First-principles data

Within r2SCAN, tetragonal V₅Mn₄Fe in #123 is found to have an unscreened free-carrier plasma energy ħω_p of 4.32 eV, an energy of the lowest plasmon mode of 16.03 eV, a solar-weighted absorptance of an optically thick sample of 45 %, a visible transmittance T_vis at a film thickness of 10 nm of 24 %, a spectral width of the hyperbolic regime of 0.00 eV and a ⟨ε_2^inter⟩ (800–2500 nm) of 28.
Within r2SCAN, orthorhombic Ta₂Nb₁₀RhAu₃ in #47 is found to have an unscreened free-carrier plasma energy ħω_p of 2.65 eV, a minimum unscreened plasma energy over polarizations of 2.52 eV, an energy of the lowest plasmon mode of 17.43 eV, a localized surface plasmon resonance quality factor −ε_1/ε_2 at 633 nm of 0.21, a solar-weighted absorptance of an optically thick sample of 32 % and a visible transmittance T_vis at a film thickness of 10 nm of 13 %.
Within r2SCAN, orthorhombic YPdZn in #62 is found to have an unscreened free-carrier plasma energy ħω_p of 4.10 eV, a minimum unscreened plasma energy over polarizations of 2.69 eV, an energy of the lowest plasmon mode of 12.60 eV, a localized surface plasmon resonance quality factor −ε_1/ε_2 at 633 nm of 0.49, a solar-weighted absorptance of an optically thick sample of 38 % and a visible transmittance T_vis at a film thickness of 10 nm of 33 %.
ScPt6Zn5 in Cmmm was studied in r2SCAN, where its unscreened free-carrier plasma energy ħω_p equals 5.67 eV, its minimum unscreened plasma energy over polarizations equals 4.53 eV, its energy of the lowest plasmon mode equals 12.66 eV, its localized surface plasmon resonance quality factor −ε_1/ε_2 at 633 nm equals 0.00, its solar-weighted absorptance of an optically thick sample equals 39 % and its visible transmittance T_vis at a film thickness of 10 nm equals 25 %.